Task: estimate the r2SCAN + SOC result for holes in the valence band of Rh₂(SO₄)₃ (space group R3̄) (remark: The holes are so heavy that they may hop rather than move in bands, which the calculation assumes).
Answer: Seebeck coefficient at 600 K (doping 1e+18 per cm³) 838 μV/K, Seebeck coefficient at 600 K (doping 1e+19 per cm³) 640 μV/K, Seebeck coefficient at 600 K (doping 1e+20 per cm³) 442 μV/K and Seebeck coefficient at 600 K (doping 1e+21 per cm³) 242 μV/K

Task: estimate the HSE06 + SOC result for conduction electrons in PtBe₅ (space group F4̄3m).
Answer: Seebeck coefficient at 600 K (doping 1e+18 per cm³) 146 μV/K, Seebeck coefficient at 600 K (doping 1e+19 per cm³) -104 μV/K, Seebeck coefficient at 600 K (doping 1e+20 per cm³) -292 μV/K and Seebeck coefficient at 600 K (doping 1e+21 per cm³) -131 μV/K

Q: What does r2SCAN + SOC give for conduction electrons in Ba₂MgB₆O₁₂ (space group R3̄)?
A: The Seebeck coefficient at 600 K (doping 1e+18 per cm³) is -512 μV/K, the Seebeck coefficient at 600 K (doping 1e+19 per cm³) is -316 μV/K, the Seebeck coefficient at 600 K (doping 1e+20 per cm³) is -142 μV/K and the Seebeck coefficient at 600 K (doping 1e+21 per cm³) is -77 μV/K.

Q: What does HSE06 + SOC give for conduction electrons in BiPdSbO₆ (space group P312)?
A: The Seebeck coefficient at 600 K (doping 1e+18 per cm³) is -492 μV/K, the Seebeck coefficient at 600 K (doping 1e+19 per cm³) is -296 μV/K, the Seebeck coefficient at 600 K (doping 1e+20 per cm³) is -126 μV/K and the Seebeck coefficient at 600 K (doping 1e+21 per cm³) is -62 μV/K.

Task: estimate the r2SCAN+U + SOC result for electrons in YCoO3 (space group Pnma).
Answer: Seebeck coefficient at 600 K (doping 1e+18 per cm³) -766 μV/K, Seebeck coefficient at 600 K (doping 1e+19 per cm³) -568 μV/K, Seebeck coefficient at 600 K (doping 1e+20 per cm³) -371 μV/K and Seebeck coefficient at 600 K (doping 1e+21 per cm³) -186 μV/K

Q: What does r2SCAN + SOC give for holes in Ag3SbS4 (space group I-42m) (remark: The undoped crystal's own electrons and holes change the coefficient by 10 μV/K or more up to 10¹⁹ per cm³ at 600 K and up to 10¹⁹ at 900 K, and the second set's often at heavier doping and lower temperature too. Those values, of which some even have their sign reversed, hang on the gap, and on giving electrons and holes the same relaxation time. r2SCAN usually makes a gap too narrow. HSE06 gives these bands a gap of 1.16 eV)?
A: The Seebeck coefficient at 600 K (doping 1e+18 per cm³) is 218 μV/K, the Seebeck coefficient at 600 K (doping 1e+19 per cm³) is 533 μV/K, the Seebeck coefficient at 600 K (doping 1e+20 per cm³) is 348 μV/K and the Seebeck coefficient at 600 K (doping 1e+21 per cm³) is 166 μV/K.

Task: estimate the HSE06 + SOC result for conduction electrons in BaNbO₂N (space group P4mm).
Answer: Seebeck coefficient at 600 K (doping 1e+18 per cm³) -591 μV/K, Seebeck coefficient at 600 K (doping 1e+19 per cm³) -394 μV/K, Seebeck coefficient at 600 K (doping 1e+20 per cm³) -205 μV/K and Seebeck coefficient at 600 K (doping 1e+21 per cm³) -51 μV/K

Task: estimate the r2SCAN + SOC result for holes in the valence band of Sr₅Ga₆O₁₄ (space group P2₁/c) (remark: The holes are so heavy that they may hop rather than move in bands, which the calculation assumes).
Answer: Seebeck coefficient at 600 K (doping 1e+18 per cm³) 777 μV/K, Seebeck coefficient at 600 K (doping 1e+19 per cm³) 578 μV/K, Seebeck coefficient at 600 K (doping 1e+20 per cm³) 380 μV/K and Seebeck coefficient at 600 K (doping 1e+21 per cm³) 178 μV/K

Q: What does r2SCAN + SOC give for holes in Cd3Zn2TeSe4 (space group Imm2) (remark: The undoped crystal's own electrons and holes change the coefficient by 10 μV/K or more up to 10¹⁸ per cm³ at 900 K, and the second set's often at heavier doping and lower temperature too. Those values hang on the gap, and on giving electrons and holes the same relaxation time. r2SCAN usually makes a gap too narrow. HSE06 gives these bands a gap of 1.21 eV)?
A: The Seebeck coefficient at 600 K (doping 1e+18 per cm³) is 570 μV/K, the Seebeck coefficient at 600 K (doping 1e+19 per cm³) is 373 μV/K, the Seebeck coefficient at 600 K (doping 1e+20 per cm³) is 177 μV/K and the Seebeck coefficient at 600 K (doping 1e+21 per cm³) is 32 μV/K.

Task: estimate the r2SCAN + SOC result for holes in the valence band of ZnTa₂O₆ (space group P4₂/mnm).
Answer: Seebeck coefficient at 600 K (doping 1e+18 per cm³) 700 μV/K, Seebeck coefficient at 600 K (doping 1e+19 per cm³) 502 μV/K, Seebeck coefficient at 600 K (doping 1e+20 per cm³) 309 μV/K and Seebeck coefficient at 600 K (doping 1e+21 per cm³) 149 μV/K

Task: estimate the HSE06 + SOC result for conduction electrons in Rh2O3(II)-type In₂O₃.
Answer: Seebeck coefficient at 600 K (doping 1e+18 per cm³) -375 μV/K, Seebeck coefficient at 600 K (doping 1e+19 per cm³) -188 μV/K and Seebeck coefficient at 600 K (doping 1e+20 per cm³) -58 μV/K

Q: What does r2SCAN + SOC give for conduction electrons in BaAs₂ (space group Pc) (remark: The undoped crystal's own electrons and holes change the coefficient by 10 μV/K or more up to 10¹⁸ per cm³ at 600 K and up to 10¹⁹ at 900 K, and the second set's often at heavier doping and lower temperature too. Those values hang on the gap, and on giving electrons and holes the same relaxation time. r2SCAN usually makes a gap too narrow. HSE06 gives these bands a gap of 0.82 eV)?
A: The Seebeck coefficient at 600 K (doping 1e+18 per cm³) is -342 μV/K, the Seebeck coefficient at 600 K (doping 1e+19 per cm³) is -354 μV/K, the Seebeck coefficient at 600 K (doping 1e+20 per cm³) is -180 μV/K and the Seebeck coefficient at 600 K (doping 1e+21 per cm³) is -86 μV/K.

Q: What does r2SCAN + SOC give for electrons in Pt2CuAl (space group P4/mmm) (remark: The undoped crystal's own electrons and holes change the coefficient by 10 μV/K or more up to 10²¹ per cm³ at 300 K, up to 10²¹ at 600 K and up to 10²¹ at 900 K, and the second set's often at heavier doping and lower temperature too. Those values, of which some even have their sign reversed, hang on the overlap, and on giving electrons and holes the same relaxation time)?
A: The Seebeck coefficient at 600 K (doping 1e+18 per cm³) is 10 μV/K, the Seebeck coefficient at 600 K (doping 1e+19 per cm³) is 10 μV/K, the Seebeck coefficient at 600 K (doping 1e+20 per cm³) is 10 μV/K and the Seebeck coefficient at 600 K (doping 1e+21 per cm³) is 9 μV/K.

Task: estimate the HSE06 + SOC result for holes in the valence band of La₂MoO₆ (space group I4̄2m).
Answer: Seebeck coefficient at 600 K (doping 1e+18 per cm³) 809 μV/K, Seebeck coefficient at 600 K (doping 1e+19 per cm³) 611 μV/K, Seebeck coefficient at 600 K (doping 1e+20 per cm³) 412 μV/K and Seebeck coefficient at 600 K (doping 1e+21 per cm³) 213 μV/K

Q: What does HSE06 + SOC give for electrons in ZrTi2O6 (space group Cm)?
A: The Seebeck coefficient at 600 K (doping 1e+18 per cm³) is -719 μV/K, the Seebeck coefficient at 600 K (doping 1e+19 per cm³) is -521 μV/K, the Seebeck coefficient at 600 K (doping 1e+20 per cm³) is -324 μV/K and the Seebeck coefficient at 600 K (doping 1e+21 per cm³) is -137 μV/K.

Task: estimate the HSE06 + SOC result for holes in Al8C3N4 (space group R-3m).
Answer: Seebeck coefficient at 600 K (doping 1e+18 per cm³) -10 μV/K, Seebeck coefficient at 600 K (doping 1e+19 per cm³) -10 μV/K, Seebeck coefficient at 600 K (doping 1e+20 per cm³) -9 μV/K and Seebeck coefficient at 600 K (doping 1e+21 per cm³) -6 μV/K